DFT results

Calculations on the reaction CoCp2 → C10H9Co* + H* (by C-H scission; CoCp2 = bis(cyclopentadienyl)cobalt) at a full inhibitor layer of (dimethylamino)trimethylsilane (bound by SiMe3(NMe2) → SiC5H14N* + ½ H2; 1.9 per nm²) on bare Ru(0001) (1.57 nm² cell) with r2SCAN+rVV10 (remark: an unconfirmed saddle; the inhibitors move aside, over an unknown barrier) yield a reacting C-H distance at the transition state of 1.45 Å, a reacting H-Ru distance at the transition state of 1.67 Å and a reacting C-Ru distance at the transition state of 2.07 Å.
With r2SCAN+rVV10, we obtain for the reaction Mo(PhEt)2 → C16H19Mo* + H* (by C-H scission; Mo(PhEt)2 = bis(ethylbenzene)molybdenum) at a full inhibitor layer of butanethiol (bound by BuSH → C4H9S* + ½ H2; 6.1 per nm²), less one molecule per cell, on bare (110) face of tungsten (1.48 nm² periodic slab model) (remark: an unconfirmed saddle; the reference layer relaxed to a lower form) a reacting C-H distance at the transition state of 1.61 Å, a reacting H-W distance at the transition state of 1.83 Å and a reacting C-W distance at the transition state of 2.57 Å.